Computed values

compound & theory & remark & binding energy (at its deepest site, against the free atom, positive if bound) [eV] & energy relative to the free atom (at the transition state for passing through) [eV] & energy relative to an adatom on the pristine sheet (at its deepest site) [eV] & energy relative to an adatom on the pristine sheet (at the transition state for passing through) [eV] \\
\hline
one calcium atom on an unsupported 1H-WS$_{2}$ monolayer with two neighbouring columns of sulfur removed & HSE06+rVV10 on r2SCAN+rVV10 geometries & the same calculation in r2SCAN+rVV10 missed its lab check & 3.95 & 0.11 & -2.99 & 1.07 \\